At the r2SCAN+rVV10 level, the band of the antisymmetric N-H stretch of hydrogen-bonded NH2 bonded to Hf and Si (mixed with the N-H stretch of weakly hydrogen-bonded NH2 bonded to Hf and Si; one mode per cell) at the reacting site after the step N-H* + HfI4 → N-HfI3* + HI on (0001)-oriented β-Si3N4 with 6.0 NH2 and 6.0 NH surface species per nm² (1.5 nm² cell) (remark: the product may have lower forms) shows a bond length averaged over the stretching bonds of 1.017 angstrom, a Cartesian interatomic force constant along the bond of 39.4 eV/Å², a weight of the assigned motion in the band of 53 % and a d(H···I/N) of 2.55 angstrom.

At the PBEsol ΔSCF on HSE06 geometries level, an O atom (bonded to 3 Al at 1.92 to 2.09 Å and 1 In at 2.04 Å; bonded to the added In; 1.9 Å into the amorphous Al2O3 from the interface) at In on Al's site (charge 0; 2.1 Å into the amorphous Al2O3 from the interface) in a stack of amorphous Al2O3 on amorphous InGaZn4O7 (remark: atoms' shifts narrowly missed their lab check; one small model of the interface) shows an O 1s core-level shift with respect to the mean binding energy in the interior of a-Al2O3 without the defect of -0.50 eV, an initial-state part of ΔE_B(O 1s) w.r.t. the mean E_B of interior sites in amorphous Al2O3 with the defect absent of 0.04 eV and a core-hole relaxation contribution to the O 1s chemical shift vs. the defect-free a-Al2O3 interior average of -0.54 eV.

According to DD-r2SCAN, Y_{C} in diamond (carbon) (net spin 0 μB at charge +1 and 1 μB at charge 0) (remark: the spin is unsure; may be a broken-symmetry spin state; such values missed their lab check) has a spectral width of the emission at T = 0 K (e⁻ capture, initial q = +1) of 0.27 eV and an emission bandwidth at 0 K for hole capture by a center of charge 0 of 0.25 eV.

According to r2SCAN with semicore states, a Ga atom (bonded to 4 O at 1.83 to 1.91 Å) in amorphous Ga-Zn oxide (Ga:Zn = 2:1) (defect-free, quenched sample 4) (remark: such values missed their lab check; a learned potential made the glass) has a ⁷¹Ga C_Q of 20.0 MHz.

According to HSE06 ΔSCF on r2SCAN geometries, an O atom (neighbours Ga at 1.84 Å (which has 4 O), Zn at 2.04 Å (5 O), In at 2.15 Å (5 O), In at 2.50 Å (5 O); 2.38 Å from the defect) at an O vacancy with one H 4.3 Å away (charge +1; as H on metal; the missing O was bonded to 3 Ga and 1 Zn; the metals nearest to the vacant site are Ga at 2.1 Å, Zn at 2.2 Å, Ga at 2.4 Å, Ga at 2.5 Å and Ga at 3.1 Å) in low-density non-crystalline InGaZnO4 (mass density 5.53 g/cm³) (remark: not checked against measurements; a learned potential made the glass; the structure isn't a minimum in HSE06; without the cell's charged background, about 0.2 eV higher per unit of positive charge) has an O 1s core-level binding energy shift relative to the O average in the defect-free film of 0.37 eV.

At the RPBE//rev-vdW-DF2 level, the elementary step Al(CH3CH(CH2)CH3)2* + TiI4* → Al(CH3CH(CH2)CH3)2I* + TiI3* over Al3Ti(110) with Al termination (remark: this method puts whole depositions too far uphill) shows a reaction energy relative to isolated adsorbed species, without coadsorbate interactions of 0.14 eV.

At the r2SCAN with a full core hole level, an O atom (neighbours Ga at 1.93 Å (which has 4 O), Zn at 1.94 Å (4 O), Ga at 2.00 Å (3 O), Zn at 2.07 Å (4 O); 1.7 Å from the defect) at an O vacancy (charge 0; the missing O was bonded to 2 Ga and 1 Zn; nearest metals Ga at 1.4 Å, Zn at 1.8 Å, Ga at 2.0 Å, Zn at 3.1 Å and Zn at 3.2 Å) in amorphous Ga-Zn oxide (Ga:Zn = 1:1) (1 eV broadening, energy scale calibrated to ZnO's measured peak) (remark: not checked against measurements; a learned potential made the glass) shows an O K-edge XANES peak height (absolute cross section, peak 1 of 3) of 1.10 Mb, an O K-edge absorption cross section at the 2nd of 3 peaks of 1.11 Mb and an O K-edge absorption cross section at the 3rd of 3 peaks of 0.57 Mb.

According to optB88-vdW//rev-vdW-DF2, the reaction Ir(hfac)(CO)2* → Ir(hfac)(CO)* + CO* on Ir(111) precovered with 11.2 Al per nm² (1.61 nm² cell, hfac: hexafluoroacetylacetonate) (remark: the same calculation in rev-vdW-DF2 missed its lab check on clean surfaces' barriers; the surface itself rearranges; the search may have missed a lower arrangement of the layer; it binds differently on the clean surface) has a ΔΔE_TS (covered − clean, each vs. gas phase) of -2.55 eV.

At the LAK on r2SCAN geometries level, an O atom (of a hydroxyl; neighbours In at 2.15 Å (which has 5 O), In at 2.38 Å (4 O); H at 0.968 Å; 0.97 Å from the defect) at interstitial H (charge -1; as a hydroxyl; nearest metals In at 2.8 Å, In at 2.8 Å, In at 3.0 Å, In at 3.0 Å and In at 3.2 Å) in a-In-Ga-O (cation ratio In:Ga = 2:1) (remark: such values missed their lab check; a learned potential made the glass; metals trap two of the electrons, and in HSE06 such forms are almost never as stable as charge +1; includes a lasting rearrangement of the glass) shows a ¹⁷O NMR quadrupolar coupling parameter C_Q of -6.64 MHz and a quadrupole asymmetry parameter η of 0.43.

At the HSE06 on r2SCAN geometries level, an O atom (bonded to 3 Ga; 3.91 Å from the defect) at an O vacancy holding one H (charge +1; as H on metal; the missing O was bonded to 2 In and 2 Ga; nearest metals Ga at 2.1 Å, In at 2.2 Å, Ga at 2.4 Å, In at 2.9 Å and In at 3.4 Å) in a-In-Ga-O (cation ratio In:Ga = 1:1) (remark: such values missed their lab check; a learned potential made the glass; the structure isn't a minimum in HSE06) shows a ¹⁷O NMR quadrupolar coupling parameter C_Q of 4.96 MHz.

At the rev-vdW-DF2 level, the reaction SiCl2F2* → SiCl2F* + F* on Si-terminated ZrSi2(021) (axes c < a < b) (remark: DFT didn't follow the whole path) shows a length of the breaking F-Si bond in the transition state of 1.73 angstrom, a TS imaginary mode frequency with a frozen slab (absolute value) of 36 1/cm, a Bader charge on the adsorbate in the transition state (net) of -0.53 e and a ZPE correction to the forward barrier of -0.03 eV.

At the r2SCAN+rVV10 level, a Hf0.5Zr0.5O2(001) thin-film capacitor (polar Pca2_1 phase) with NbN(001) electrodes at zero bias (short circuit) (8 cation planes thick, ordered alloy, rock-salt NbN strained to fit the film, abrupt single-domain model, polarization counted from cubic fluorite) (remark: this method missed its lab check; the electrode is strained by up to 6.6%; includes any change in the interface's bonding) shows an n-type SBH difference between polarization states (away from minus toward the electrode) of 1.19 eV and an effective screening length of 0.131 angstrom.

At the one-shot HSE06 on r2SCAN+rVV10 orbitals and geometries level, a free-standing (-111) film of 6 cation layers cut from monoclinic (P21/c) Hf0.5Zr0.5O2 (Hf and Zr in alternate planes, bare, doped with 2 Sc for Hf and 1 O vacancy per 44 Å² cell, dopants in the second cation layer) (remark: not checked against measurements; includes a move of the O vacancy to the surface; the k-mesh can miss a band edge) shows an ionization potential (IP) at the face nearest the dopants of 6.90 eV, an ionisation energy of the far face of 7.57 eV, a depth of the conduction band minimum below the vacuum level of the face near the dopants of 1.76 eV, an electron affinity (E_vac − E_C), far face of 2.43 eV and a calculated band gap E_g (counting any surface states) of 5.14 eV.

At the transition-state theory on RPBE//r2SCAN+rVV10 level, the reaction GeH3CH3(g) → GeH2CH3* + H* (dissociative adsorption) at neighbouring atoms of two dimers in one row (bare Si and bare Si) on otherwise H-passivated Si(001)-2×1 surface (2.36 nm² cell) (remark: r2SCAN+rVV10 missed its lab check on barriers) shows a decadic logarithm of the rate per available site in 1/s, from the gas phase over the barrier, at 1 Torr and 400 °C of 1.3, a decadic logarithm of the rate per available site in 1/s, from the gas phase over the barrier, at 1 Torr and 600 °C of 1.4, a decadic logarithm of the rate per available site in 1/s, from the gas phase over the barrier, at 1 Torr and 800 °C of 1.6 and a decadic logarithm of the rate per available site in 1/s, from the gas phase over the barrier, at 1 Torr and 1000 °C of 1.7.

According to transition-state theory on rev-vdW-DF2//r2SCAN+rVV10, the reaction OH* + H2O2 → OOH* + H2O (surface group's replacement) on hydroxylated α-Al2O3(0001), with 15.3 bridging OH per nm² (1.37 nm² cell) (remark: not checked against measurements; a lower path may exist; the product isn't quite the equation's; the products lie above the transition state) has a log10(k/s⁻¹) from the adsorbed state at 100 °C of -23.2, a log10(k/s⁻¹) from the adsorbed state at 200 °C of -15.4, a log10(k/s⁻¹) from the adsorbed state at 300 °C of -10.4 and a log10(k/s⁻¹) from the adsorbed state at 400 °C of -6.9.

At the r2SCAN+rVV10 level, one Se atom on free-standing monolayer 1H-WSe2 with two Se vacancies, one in each face and as close as they can be (remark: r2SCAN+rVV10 missed the one such barrier measured; bonds of the sheet break open; only between two bound sites, not for getting free; assumes that the spin changes freely; leaving the opening costs more; changing places with one of the sheet's atoms may be far easier) shows an activation energy for crossing the sheet from the site where it lands of 2.66 eV.